[r²SCAN+rVV10] monoclinic Cs2Cd3S6 (space group #15), (31-1) surface: surface formation energy = 0.34 J m⁻²
[r2SCAN meta-GGA] monoclinic La2HfO5 (space group #14), (010) surface: surface formation energy = 1.08 J m⁻²
[r2SCAN meta-GGA] CoAuS2 (space group R-3m), (01-12) surface, no spin: surface formation energy = 0.62 J m⁻²
[r²SCAN+rVV10] rhombohedral ZrNbMn4 (space group #160), (20-25) surface: surface formation energy = 2.48 J m⁻²
[r²SCAN+rVV10] NH4CuF3 (space group Fdd2), (110) surface: surface formation energy = 0.38 J m⁻²
[r2SCAN meta-GGA] tetragonal Er2Y2Fe2NiCuC4 (space group #115), (101) surface: surface formation energy = 1.80 J m⁻²
[r2SCAN meta-GGA] monoclinic Cu2MgIn2S5 (space group #8), (71-2) surface: surface formation energy = 0.57 J m⁻²
[r2SCAN meta-GGA] orthorhombic TaMn2Fe6 (space group #44), (010) surface: surface formation energy = 2.19 J m⁻²
[r2SCAN meta-GGA] hexagonal Ru3B (space group #182), (11-22) surface: surface formation energy = 2.09 J m⁻²
[r2SCAN meta-GGA] orthorhombic V6Fe12Ga5Ge (space group #47), (100) surface: surface formation energy = 2.15 J m⁻²
[r²SCAN+rVV10] monoclinic C9S (space group #12), (001) surface: surface formation energy = 0.23 J m⁻²
[r²SCAN+rVV10] triclinic ordered PrB2O4I0.5Cl0.5 (space group #1), (001) surface, same facet, different termination: surface formation energy = 0.31 J m⁻²
[r²SCAN+rVV10] CaY2S4 (space group P2/m), (001) surface: surface formation energy = 0.70 J m⁻²
[r2SCAN meta-GGA] rhombohedral KBa3Ir2NbO12 (space group #160), (10-17) surface (remark: may be polar): surface formation energy = 0.93 J m⁻²
[r2SCAN meta-GGA] orthorhombic ordered Cd0.5Zn0.5S (space group #31), (010) surface: surface formation energy = 0.51 J m⁻²
[r2SCAN meta-GGA] monoclinic Bi3RhZrIr3O14 (space group #12), (31-1) surface: surface formation energy = 1.26 J m⁻²
[r²SCAN+rVV10] defect chalcopyrite HgGa2Se4 (space group #82), (103) surface: surface formation energy = 0.59 J m⁻²
[r2SCAN meta-GGA] rhombohedral TiMnH (space group #146), (11-20) surface: surface formation energy = 1.53 J m⁻²
[r²SCAN+rVV10] cubic V3Tc4Mn (space group #229), (211) surface: surface formation energy = 3.48 J m⁻²
[r2SCAN meta-GGA] MnCr2VTe6 (space group R-3), (0001) surface: surface formation energy = 0.34 J m⁻²
[r²SCAN+rVV10] tetragonal HgBeTe2 (space group #84), (121) surface: surface formation energy = 0.32 J m⁻²
[r²SCAN+rVV10] ZrNbCo4Sn2 (space group P4/mmm), (312) surface: surface formation energy = 2.43 J m⁻²
[r2SCAN meta-GGA] tetragonal Fe4CoPt2Ga (space group #123), (113) surface: surface formation energy = 1.99 J m⁻²
[r2SCAN meta-GGA] monoclinic Ag2TaSbO6 (space group #12), (11-2) surface: surface formation energy = 0.86 J m⁻²
[r2SCAN meta-GGA] Sr-gehlenite (Sr2Al2SiO7) (space group #113), (102) surface: surface formation energy = 1.23 J m⁻²
[r2SCAN meta-GGA] tetragonal Mn3Ga (space group #139), (111) surface: surface formation energy = 1.58 J m⁻²
[r2SCAN meta-GGA] rhombohedral Zr6Ta2NbC2N7 (space group #160), (01-15) surface: surface formation energy = 2.19 J m⁻²
[r²SCAN+rVV10] orthorhombic NaZnBi (space group #62), (013) surface: surface formation energy = 0.45 J m⁻²
[r2SCAN meta-GGA] cubic BaZrO3 (space group Pm-3m), (210) surface: surface formation energy = 1.44 J m⁻²
[r2SCAN meta-GGA] ZnAl2O4 spinel, (100) surface: surface formation energy = 1.71 J m⁻²
[r2SCAN meta-GGA] tetragonal Rh3CuAl4 (space group #123), (001) surface, same facet, different termination: surface formation energy = 1.96 J m⁻²
[r2SCAN meta-GGA] monoclinic Cd3NiCr8S16 (space group #9), (010) surface: surface formation energy = 1.19 J m⁻²